With r²SCAN, we obtain for YSc5N6 (C2/m) (at 300 K) a frequency below which phonons contribute 50% of κ_L of 100 cm⁻¹ and a frequency below which phonons contribute 90% of κ_L of 305 cm⁻¹.
Calculations on Ru(SO4)2 (C2/m) with r2SCAN+rVV10 yield a net magnetization of 0.00 μB per atom.
With r²SCAN, we obtain for RbBe2F5 (C2) a frequency of the highest polar LO mode of 1050 cm⁻¹.
Calculations on C4H12Cl2FeO4 (P21/c) with r2SCAN+rVV10 and HSE06 yield an ε_inf of 2.55, an ionic dielectric constant of 1.42, a RI of 1.60, a birefringence Δn of 0.086, a below-gap reflectance of 0.053 and an α_el of 17.8 Å³ per formula unit.
With PBEsol on HSE06 bands, we obtain for negative charge carriers (e⁻) in anatase TiO2 (I41/amd) (remark: The power factor isn't converged with the carriers' mesh of wavevectors) a total density-of-states effective mass at 300 K of 0.87 m₀, a 300 K effective density of states of the band of 2.1 ×10¹⁹ per cm³, a modelled thermopower at 300 K for a carrier density of 1 × 10¹⁸ cm⁻³ of -430 μV K⁻¹, a modeled maximum power factor at 300 K of 17 μW/(cm K²), an ε_inf of 5.40 and a static relative permittivity of 52.6.
Calculations on Ca2InGaO5 (Cmc21) with r²SCAN yield an electron polaron coupling constant α of 1.54, an E_b (electron polaron) of 105 meV, a m*_pol (electron) of 0.46 m₀, a hole Fröhlich coupling constant of 4.43, a stabilisation energy of the hole polaron of 319 meV and a ⟨ħω_LO⟩ of 67 meV.
With r2SCAN + spin-orbit coupling, we obtain for p-type transport in ordered Hg0.5Cd0.5S (R3m) (remark: The undoped crystal's own electrons and holes change the coefficient by 10 μV/K or more up to 10¹⁸ per cm³ at 600 K and up to 10¹⁹ at 900 K, and the second set's often at heavier doping and lower temperature too. Those values, of which some even have their sign reversed, hang on the gap, and on giving electrons and holes the same relaxation time. r2SCAN usually makes a gap too narrow. HSE06 gives these bands a gap of 1.11 eV) a Seebeck coefficient α for a doping density of 1e+18/cm³ at 600 K of 536 μV K⁻¹, a Seebeck coefficient α for a doping density of 1e+19/cm³ at 600 K of 467 μV K⁻¹, a Seebeck coefficient α for a doping density of 1e+20/cm³ at 600 K of 276 μV K⁻¹ and a Seebeck coefficient α for a doping density of 1e+21/cm³ at 600 K of 110 μV K⁻¹.
With HSE06 + spin-orbit coupling, we obtain for negative charge carriers (e⁻) in Y2SiO4(CO3) (P-1) a Seebeck coefficient α for a doping density of 1e+18/cm³ at 600 K of -786 μV K⁻¹, a Seebeck coefficient α for a doping density of 1e+19/cm³ at 600 K of -588 μV K⁻¹, a Seebeck coefficient α for a doping density of 1e+20/cm³ at 600 K of -389 μV K⁻¹ and a Seebeck coefficient α for a doping density of 1e+21/cm³ at 600 K of -188 μV K⁻¹.
With r²SCAN, we obtain for Y5Ni2Bi (I4/mcm) a square root of the per-axis mean-square displacement (MSD) of Y at 298 K of 0.123 Å, a square root of the per-axis mean-square displacement (MSD) of Ni at 298 K of 0.119 Å and a square root of the per-axis mean-square displacement (MSD) of Bi at 298 K of 0.103 Å.
With r2SCAN+U, we obtain for Pb8MnSi6O21 (R-3c) a Pb c-axis RMS displacement at 298 K of 0.106 Å, an rms thermal displacement of Pb atoms normal to the c axis at 298 K of 0.104 Å, a Mn c-axis RMS displacement at 298 K of 0.085 Å, an rms thermal displacement of Mn atoms normal to the c axis at 298 K of 0.091 Å, a Si c-axis RMS displacement at 298 K of 0.077 Å and an rms thermal displacement of Si atoms normal to the c axis at 298 K of 0.084 Å.
With r2SCAN+U, we obtain for BiMg2FeO6 (R3) (at 300 K) a force from third-order IFCs as % of that from second-order IFCs at classical thermal displacements of 15, a percentage contribution of four-phonon processes to the scattering of heat-carrying phonons of 3 and a percent of lattice heat conduction due to interband phonon tunneling of 3.
Calculations on YAsO3 (R3m) (at 300 K) with r²SCAN yield a frequency ω at which the normalized cumulative κ_L of 100 nm grains reaches 50% of 66 cm⁻¹ and a frequency ω at which the normalized cumulative κ_L of 100 nm grains reaches 90% of 126 cm⁻¹.